Simulation summary

Calculations on Ca5Pd [Pnma, #62] with r²SCAN yield a plasma frequency of 2.59 eV, a vF,rms of 3.56 ×10⁵ m/s, a resistivity–mean free path product (ρλ) of 27.7 ×10⁻¹⁶ Ω m², an ωp,min of 2.39 eV, a max. plasma freq. of 2.88 eV and a figure of merit ρλ along the optimal transport axis of 23.3 ×10⁻¹⁶ Ω m².

Calculations on SrRhCd2 [Cmcm] with r²SCAN yield a plasma frequency of 3.98 eV, a vF,rms of 5.59 ×10⁵ m/s, a resistivity–mean free path product (ρλ) of 19.0 ×10⁻¹⁶ Ω m², an ωp,min of 2.86 eV, a max. plasma freq. of 4.98 eV and a figure of merit ρλ along the optimal transport axis of 13.7 ×10⁻¹⁶ Ω m².

With r²SCAN, we obtain for AgGa5Sn [P4/mmm, #123] a plasma frequency of 8.58 eV, a vF,rms of 11.9 ×10⁵ m/s, a resistivity–mean free path product (ρλ) of 8.36 ×10⁻¹⁶ Ω m², an ωp,min of 8.48 eV, a max. plasma freq. of 8.76 eV and a figure of merit ρλ along the optimal transport axis of 7.99 ×10⁻¹⁶ Ω m².

Calculations on Y2Sc4In3C3 [C2/c] with r²SCAN yield a plasma frequency of 2.55 eV, a vF,rms of 3.14 ×10⁵ m/s, a resistivity–mean free path product (ρλ) of 30.9 ×10⁻¹⁶ Ω m², an ωp,min of 0.92 eV, a max. plasma freq. of 3.08 eV and a figure of merit ρλ along the optimal transport axis of 22.4 ×10⁻¹⁶ Ω m².